DFT results

[r2SCAN+rVV10//rev-vdW-DF2] the reaction Ta(NH)Br* → Ta(NH)* + Br* on N-terminated ε-TaN(10-11) (remark: this method puts whole depositions too far uphill): reaction energy E_rxn, non-interacting separate adsorbates = 0.24 eV
[PBE0-D3(BJ)//ωB97X-D3(BJ)] gas-phase dissociative electron attachment e⁻ + CrO2Me2 → Cr(O)Me2 + O⁻ (remark: not checked against measurements; the double hybrid and the other functionals disagree): reaction threshold energy from thermochemistry at 0 K = 3.30 eV
[ωB97M-V//r2SCAN+rVV10] a-Al2O3 with a surface OH coverage of 7.2 per nm², reaction PCl3 → PCl2* + Cl*, A = 1.11 nm² per cell (remark: r2SCAN+rVV10 missed its lab check on barriers; a lower path may exist; one patch of a glass that a learned potential made; the slab has a lower form): transition-state energy relative to the separated reactants = 0.47 eV
[DLPNO-CCSD(T)/CBS//B3LYP-D4 plus ωB97M-V/SMD solvation] hydrolysis of the Si–C bond of Si(OSiH3)(OH)2-CH3 (a low-k organosilicate cluster model) in aqueous solution, microsolvated by 3 additional waters, in pure water, associative channel (remark: this method missed its lab check): G(reactant complex) − G(separated reactants) at 25 °C = 16.4 kJ mol⁻¹, relative free energy ΔG of the adduct IM1 at 25 °C (separated reactants taken as zero) = 115.7 kJ mol⁻¹, TS2 free energy vs. free reactants (2 H transfers, 25 °C) = 119.4 kJ mol⁻¹, ΔG(IM2) relative to isolated reactants (adduct, T = 25 °C) = 63.3 kJ mol⁻¹, Gibbs energy of the third transition state relative to the separated reactants (Si-C breaks and 2 H transfers, 25 °C) = 211.1 kJ/mol, relative Gibbs energy of the post-reaction complex (25 °C, separated reactants as zero) = -76.8 kJ mol⁻¹
[LAK with a full core hole on r2SCAN geometries] non-crystalline In–Ga–Zn oxide with [In]:[Ga]:[Zn] = 5:1:6, O atom (neighbours Zn at 1.95 Å (which has 4 O), Zn at 1.98 Å (4 O), Zn at 1.99 Å (3 O), Zn at 2.00 Å (4 O); 2.34 Å from the defect) at an O vacancy (charge 0; the missing O was bonded to 1 In and 3 Zn; nearest metals In at 1.5 Å, Zn at 1.8 Å, Zn at 1.9 Å, Zn at 2.6 Å and Zn at 3.0 Å), spectrum broadened by 1 eV, photon energies calibrated using the experimental ZnO peak (remark: not checked against measurements; a learned potential made the glass): absolute height of the 1st of 2 peaks in the oxygen K-edge absorption spectrum = 1.16 Mb, X-ray absorption cross-section σ at the 2nd of 2 O K-edge peaks = 0.42 Mb
[r2SCAN+rVV10] Si(001)-2×1 with all other surface sites capped by H, band of the bend of H bonded to two Si (mixed with the bend of SiH bonded to two Si; the higher in wavenumber of 2 such; one mode per cell) at the reacting site after the step Cl* + H* → HCl(g) (with both atoms from the first of two neighbouring top atoms that aren't dimerised (SiH-Cl and SiH-H); each site atom also has an outer H), in-plane cell area of 2.4 nm² (remark: the product may have lower forms): band position (harmonic approximation) = 812 cm^-1, vibrational wavenumber in the harmonic approximation with hydrogen exchanged for deuterium = 599 cm^-1
[PBEsol on HSE06 geometries] alpha-quartz SiO2 [P3221, #154], Au dopant on a Si site, charge +1, spin 1, about C1 symmetry, nucleus: O with 1 Si at 1.65 Å and 1 Au at 1.87 Å, 1.87 Å from the atom with the most spin, the lower in isotropic coupling's size of 2 such: ¹⁷O hyperfine coupling (Axx + Ayy + Azz)/3 = -5.58 MHz, anisotropic ¹⁷O hyperfine coupling constant b (A∥ = a + 2b) = -21.4 MHz, oxygen-17 quadrupole coupling constant (QCC) = 6.63 MHz, N↑ − N↓ in the atom's Voronoi cell = 0.290 electrons
[GGA-PBEsol] TiSi2 (Strukturbericht C54), (113) twin boundary, S on Si site, Γ = 1/0.72 atoms/nm², orthorhombic axes labelled so that a < b < c (remark: not checked against measurements; the fracture surfaces are metastable): free-surface minus interface segregation energy per solute atom (Rice-Wang, negative = embrittling), with the most stable site on either fracture surface = -1.36 eV
[HSE] wurtzite AlN [P63mc], O on N's site, charge 0, spin 1/2, about Cs symmetry, nucleus: Al with 4 N at 1.87 to 1.91 Å, 3.11 Å from the atom with the most spin, mean of 2 alike (remark: this charge is never the stable one): ²⁷Al nuclear quadrupole coupling constant (NQCC) = 1.99 MHz, ηQ = 0.09, N↑ − N↓ in the atom's Voronoi cell = 0.011 electrons, s-orbital spin population in the atom's PAW sphere = 0.003 electrons, integrated p spin density inside the atomic PAW sphere = 0.003 electrons, integrated d spin density inside the atomic PAW sphere = 0.001 electrons
[HSE06 ΔSCF on r2SCAN geometries] amorphous InGaO_x (In/Ga = 2/1), In atom (neighbours O at 2.10, 2.10, 2.12, 2.15, 2.27 and 2.56 Å; nearest metal Ga at 3.29 Å), sample 2, generated by quenching, no defect introduced (remark: not checked against measurements; a learned potential made the glass): In 3d BE shift vs. mean In BE of the defect-free film = -0.10 eV
[rev-vdW-DF2] the reaction Al(CH3CH(CH2)CH3)Cl* → Al(CH3CH(CH2)CH3)* + Cl* on Al-terminated θ-CuAl2(001) (remark: this method puts whole depositions too far uphill): reaction energy E_rxn, non-interacting separate adsorbates = 0.27 eV
[r2SCAN+rVV10 on rescaled r2SCAN geometries] Rh [Fm-3m, #225], one nitrogen atom captured by a single vacancy, equilibrium vacancies, 1 bar N2, compound formation excluded (remark: not checked against measurements): log₁₀ solubility of N (N/host atomic ratio) at 100 °C = -40.6, log₁₀ solubility of N (N/host atomic ratio) at 400 °C = -24.1, log₁₀ solubility of N (N/host atomic ratio) at 800 °C = -16.4
[r2SCAN ΔSCF on HSE06 geometries] HfO2/Si(001) stack, O atom (bonded to 3 Hf at 2.02 to 2.18 Å; 3.6 Å from the defect's centre; 3.0 Å into the amorphous HfO2 from the interface) at an O vacancy (charge 0; 0.9 Å into the amorphous HfO2 from the interface) in a stack (remark: atoms' shifts narrowly missed their lab check; one small model of the interface): O 1s binding energy shift with respect to the same atom without the defect = 0.06 eV
[r2SCAN+rVV10] Ru(EtCp)2 adsorbed on Si0.5Ge0.5(100)-(2×1), with one Cl on each dimer atom, coverage 0.82 per nm², intact (remark: the gap nearly closes, so it's sensitive to the cell and method; one random arrangement of the alloy): q_ads (Bader, net) = 0.06 e, adsorption-induced vacuum level shift = -0.26 eV
[a collision-limit estimate on ωB97M(2)//PBE0-D3(BJ)] gas-phase reaction Mg(dmamp)2 → Mg(dmamp) + dmamp, dmamp: 1-dimethylamino-2-methyl-2-propoxo (remark: not checked against measurements): log10(k∞,max/s⁻¹) at 200 °C = -32.0, log10(k∞,max/s⁻¹) at 300 °C = -22.5, log10(k∞,max/s⁻¹) at 400 °C = -15.9
[HSE06 on r2SCAN geometries] SiC [F-43m, #216], O_C substitutional defect at a 30° Shockley partial with Si core, Burgers vector 1/6⟨112⟩, line along ⟨110⟩, glide plane (111), core structure: glide set, with its core atoms paired along the line, one defect per 12.3 Å of line (remark: the same calculation in r2SCAN missed its lab check in Si): defect–dislocation binding energy for q = +2, positive for attraction = 0.42 eV, defect–dislocation binding energy for q = +1, positive for attraction = 0.69 eV, defect–dislocation binding energy for q = 0, positive for attraction = 1.27 eV
[HSE06-D3(BJ)//r2SCAN+rVV10] amorphous HfOF2, reaction HfBr3* + F* → Hf vacancy + HfFBr3(g) at a top Hf atom (originally bonded to 6 F), 1.39 nm² cell (remark: not checked against measurements; a state may be metastable; one site of one small amorphous model): ΔE_des of the etch product = 2.54 eV
[transition-state theory on optB88-vdW//r2SCAN+rVV10] bare Pt(111), reaction pyridine → C5H4N* + H* (by C-H scission), 1.07 nm² cell, gas at 10 Pa (remark: r2SCAN+rVV10 missed its lab check on sticking probabilities; its electronic state is in doubt): Arrhenius activation energy at 250 °C, relative to the adsorbed state = 0.62 eV, common logarithm of the forward reaction rate coefficient (per second, from the adsorbed state) at 250 °C = 8.4, log10(k_−1/s⁻¹) for the reverse step at 250 °C = 4.4, log10 of the fraction of impinging molecules that react at 250 °C = 0.0
[GGA-PBEsol] Dy-doped anatase TiO2 with 2 Dy substituting for Ti and 1 oxygen vacancy per 16 formula units, lowest-energy configuration found, relaxed to zero stress, space group P1, parent anatase axes with a ≤ b, single domain at 0 K and constant strain (remark: the same calculation in r2SCAN+rVV10 missed its lab check; the anatase cell is probably only metastable; functionals disagree on whether it's polar; seems to include a switch that may be irreversible; the cell is polar, so this may be a frozen ferroelectric's response): a-axis large-signal dielectric constant κ for a ±1 MV/cm field swing = 77.8, ΔPa at E = 1 MV/cm (stiffer polarity) = 4.36 μC cm⁻², energy storage density (ESD) at 1 MV/cm in the stiffer of the ±a directions = 2.14 J/cm³, polarization change ΔP along a under 1 MV/cm applied in the dielectrically softer sense = 9.25 μC cm⁻², stored energy density at 1 MV/cm along a (softer field polarity) = 2.36 J/cm³
[PBE0-D3(BJ)//ωB97X-D3(BJ)] the gas-phase dissociative ionization e⁻ + Si(OH)(OMe)3 → Si(OH)(OMe)2⁺ + OCH3 + 2 e⁻ (remark: not checked against measurements): reaction threshold energy from thermochemistry at 0 K = 11.37 eV
[GGA-PBEsol] fluorinated hexagonal La2O3(0001), with 15.0 F per nm², band of the skeletal bend at La bonded to five F and three O (mixed with the antisymmetric La-O stretch of O bonded to three La; the higher in wavenumber of 2 such; one mode per cell), in-plane cell area of 1.2 nm² (remark: such values missed their lab check in r2SCAN+rVV10; one of several forms of this termination): band position (harmonic approximation) = 480 cm^-1
[r2SCAN+rVV10] LaF3(0001), ligand transfer F* + BCl3 → Cl* + BFCl2, which hands Cl to a top La atom (originally bonded to 9 F), 1.33 nm² cell: interatomic Cl-La distance in the activated complex (bond made by the reaction) = 2.93 Å, interatomic B-F distance in the activated complex (bond made by the reaction) = 1.38 Å, interatomic B-Cl distance in the activated complex (bond cleaved by the reaction) = 2.06 Å, interatomic F-La distance in the activated complex (bond cleaved by the reaction) = 5.25 Å, lower bound on the imaginary frequency of the transition state = 33 cm^-1
[transition-state theory on rev-vdW-DF2//r2SCAN+rVV10 (no better than guessing on published processes)] clean molybdenum (110) versus OH-terminated amorphous SiO2 (4.1 OH/nm²), initial uptake of MoCl5 after the inhibitor pinacolborane (100 Pa; a layer with a one-molecule gap in each cell wherever it stays), 10 Pa precursor partial pressure (remark: this method missed its lab check on sticking probabilities; first steps on ideal surfaces, not a film's selectivity; one patch of a glass that a learned potential made; the slab has a lower form; this approach missed its lab check on selectivity; uptake on Mo(110) is rough; uptake on SiO2 is rough): decadic logarithm of the uptake rate ratio r(Mo(110))/r(SiO2) at 250 °C = 2.0, decadic logarithm of the uptake rate ratio r(Mo(110))/r(SiO2) at 400 °C = 2.5, decadic logarithm of the uptake rate ratio r(Mo(110))/r(SiO2) at 550 °C = 2.8
[ωB97M-V//ωB97X-D3(BJ)] gas-phase dissociative ionization e⁻ + GeCl3(NEt2) → GeCl2(NEt2)⁺ + Cl + 2 e⁻ (remark: not checked against measurements): reaction threshold energy from thermochemistry at 0 K = 11.00 eV